## C on S's site beside C on S's site in the same plane in free-standing monolayer 2H-MoS2
r²SCAN+rVV10 results
lowest-energy charge state for a mid-gap Fermi level: 0.00 e

## vacant W site in free-standing monolayer 2H-WS₂
dielectric-dependent range-separated hybrid r²SCAN results
lowest-energy charge state for a mid-gap Fermi level: 0.00 e
upper limit of the stable charge-state range: 1 e
lowest thermodynamically stable charge state: -2 e

## Cr substituting for W in free-standing monolayer 2H-WSe₂
hybrid DFT (HSE06) results
lowest-energy charge state for a mid-gap Fermi level: 0.00 e
upper limit of the stable charge-state range: 0.00 e
lowest thermodynamically stable charge state: -1 e

## Y on Te's site in free-standing monolayer 2H-MoTe2
rev-vdW-DF2 results
lowest-energy charge state for a mid-gap Fermi level: 0.00 e